[TASK] solid hydrogen peroxide (HO) in P41212, +1.6% biaxial strain in the (110) plane: theoretical VBM–CBM gap = 6.48 eV
[r2SCAN] WCo2GeSi2 in P4mm: theoretical VBM–CBM gap = 0.00 eV
[HSE06] YNaSTe in R3m, lattice parameters set to YInSTe values: theoretical VBM–CBM gap = 2.15 eV
[HSE06] Li2H4O2BrI in Pmm2, uniaxial ε_[001] = +1%, ε_⊥ = 0: theoretical VBM–CBM gap = 4.87 eV
[WC] Fe2Ni in Cmmm: theoretical VBM–CBM gap = 0.00 eV
[PBE0] ordered Sn0.1Ge0.3Si0.6 in I-4m2, -3% uniaxial strain parallel to [110]: theoretical VBM–CBM gap = 1.16 eV
[r2SCAN] Cu4SnGeS6 in Cm, biaxial ε_∥ = +2%, (100) plane: theoretical VBM–CBM gap = 0.00 eV
[LDA (VWN)] Ga4Al2PSb5 in P3m1: theoretical VBM–CBM gap = 0.00 eV
[PBEsol] CdSc2Ag intermetallic in P4/mmm: theoretical VBM–CBM gap = 0.00 eV
[HSE06] SrCuBi intermetallic in P-6m2: theoretical VBM–CBM gap = 0.00 eV
[HSE06] RhAg4 intermetallic in I4/m, -2.4% uniaxial strain parallel to [001]: theoretical VBM–CBM gap = 0.00 eV
[HSE06] Ag2Cu2Sn in I4mm: theoretical VBM–CBM gap = 0.00 eV
[r2SCAN] SnWPt2S4Se4 in C2/m: theoretical VBM–CBM gap = 0.00 eV
[LDA] silicon(IV) fluoride in I-43m: theoretical VBM–CBM gap = 7.77 eV
[HSEsol] CaSrNF in R3m: theoretical VBM–CBM gap = 2.54 eV
[HSE06] magnesium orthogermanate in Imma, uniaxial ε_[001] = +2%, ε_⊥ = 0: theoretical VBM–CBM gap = 4.88 eV [expt.: Mg2GeO4 (spinel, Fd-3m): optical gap 5.1 eV (film, spectroscopic ellipsometry)]